Computed values

compound	space group	system	functional	remark	activation energy of diffusion at a fixed vacancy concentration [eV]
AlIr	Pm-3m	Pt diffusing by the vacancy mechanism, on Ir's site, paired with a vacancy of Ir	PBEsol on r2SCAN geometries	the same calculation in r2SCAN missed its lab check; an upper bound	4.55
AlRu	Pm-3m	Sb diffusing by the vacancy mechanism, starting from Sb on Ru's site and a vacancy of Ru, whose lowest pair has Sb moved to Al's site	optB86b-vdW on r2SCAN geometries	the same calculation in r2SCAN missed its lab check; may not be converged with the cell's size; an upper bound	2.21
TiC	Fm-3m	Ga migration by the vacancy mechanism, on C's site, paired with a vacancy of C	optB86b-vdW on r2SCAN geometries	the same calculation in r2SCAN missed its lab check	2.64
PtAl2	Fm-3m	Mg migration by the vacancy mechanism, on Al's site, paired with a vacancy of Al	RPBE on r2SCAN geometries	the same calculation in r2SCAN missed its lab check	0.79